DFT (r2SCAN) gives 1.3×10²¹ cm⁻³ Ga-doped SiC (polytype 4H, P63mc, C-site dopant fraction 2.78%) (periodically repeated neutral dopants, h site coordinated by 4 Si, r2SCAN lattice constants of the pristine host, site symmetry 3m, no SOC) (remark: not checked against measurements; another form is close in energy, and other methods may prefer it; the valence band edge is ill-defined) a calculated mean energy of the minority-spin Ga p level in the gap (above the valence band edge) of 0.97 eV, a calculated bottom of the minority-spin Ga p level in the gap (above the valence band edge) of 0.47 eV, a calculated top of the minority-spin Ga p level in the gap (above the valence band edge) of 1.64 eV, a filling of the minority-spin Ga p level in the gap of 69 % and a share on Ga of the minority-spin Ga p level in the gap of 31 %.